When triclinic Si$_{3}$Cl$_{4}$F$_{4}$ [P1, #1] is calculated with r²SCAN+rVV10, the ΔE$_{f}$ is -2.2 eV/atom.

When cubic Y$_{2}$PdIn intermetallic [Fm$\bar{3}$m, #225] is calculated with r²SCAN, the magnetization M is 0.0 μB per atom.

We ran r²SCAN on Cu3Se2S [Amm2] and found that its magnetization M is 0.0 μB per atom.

We ran r²SCAN with the coupling to phonons on trigonal Li$_{4}$CdB$_{4}$ (lithium cadmium boride) [P$\bar{3}$m1, #164] and found that its electronic heat capacity coefficient γ$_{el}$ (r2SCAN functional) is 5.24 mJ/(mol K²).

We ran r²SCAN+D4 on triclinic HgAlCl$_{4}$ (mercury aluminum chloride) [P$\bar{1}$, #2] and found that its mass density is 3.76 g/cm3 and its energy relative to competing phases is -5 meV/atom.

We ran r²SCAN+rVV10 on Li2PdH4 [I4/mmm] and found that its ΔE$_{f}$ is -0.3 eV/atom.

When orthorhombic Mn$_{8}$Be$_{3}$B$_{6}$ (manganese beryllium boride) [Cmmm, #65] is calculated with PBEsol, Reuss's bound at 300 K, the Reuss lower bound on the bulk modulus at T = 300 K from GGA-PBEsol is 207.1 GPa.

We ran r²SCAN on cubic TcNaSiO$_{6}$ [F$\bar{4}$3m, #216] and found that its calculated bandgap is 0.4 eV.

When rhombohedral Na$_{3}$PO$_{4}$ [R3c, #161] is calculated with r²SCAN, the ε$_{s}$ is 7.

We ran r²SCAN on cubic PdPtAl$_{2}$ intermetallic [Fm$\bar{3}$m, #225] and found that its ΔE$_{f}$ is -1.0 eV/atom.

We ran r²SCAN+rVV10 on Cs2SiSb2 [Ibam] and found that its V/N is 42 A^3/atom.

We ran G₀W₀@r²SCAN on tetragonal KGa$_{5}$Sn$_{8}$O$_{16}$ (potassium gallium tin oxide) [I$\bar{4}$, #82] (gap: G0W0, wavelength: 589, thickness: 500) and found that its calculated G0W0 band gap to which the spectrum is shifted is 4.20 eV.

We ran r²SCAN+rVV10 on monoclinic Hg$_{5}$As$_{2}$I$_{4}$ [P2$_{1}$, #4] and found that its ΔE$_{f}$ is -0.2 eV/atom.

When LiTi2Ga [Fm-3m] is calculated with r²SCAN, the magnetization M is 0.0 μB per atom.

We ran r²SCAN on triclinic LuInGa$_{2}$O$_{6}$ (lutetium indium gallium oxide) [P$\bar{1}$, #2] and found that its DOS effective mass of electrons m$_{de}$ is 0.30 m0, its smallest principal value of the conduction-band effective mass tensor is 0.29 m0, its largest principal value of the conduction-band effective mass tensor is 0.33 m0, its CB to CB+1 separation ΔE at the CBM k-point is 3.22 eV, its density of states effective mass of holes m$_{dh}$ is 5.20 m0 and its minimum eigenvalue of the hole effective-mass tensor is 2.34 m0.

When Ni5Be3Si4 [R-3m] is calculated with r²SCAN, the minimum over directions of the r2SCAN phonon-limited resistivity ρ at 300 K is 8.68 μΩ-cm, the ρ$_{max}$/ρ$_{min}$ over crystal directions in r2SCAN is 1.13, the phonon-limited resistivity at 77 K from the Ziman formula (r2SCAN) is 0.72 μΩ-cm, the temperature coefficient of resistivity (TCR) due to electron-phonon scattering at 300 K is 0.43 % per K, the τ$_{Drude}$ (300 K, r2SCAN) is 19.8 fs and the ħω_p (r²SCAN) is 5.23 eV.